DFT results

Formula, Symmetry, System, Method, Remark, EA [eV]
hexagonal CuMgP, #186, "(112̄0) slab, slab thickness = 3.9 Å", DFT-LDA, -, 4.31
In2Sb4Te9, Cm, "sheet, 2 layers", sX-LDA, doubtful, 4.96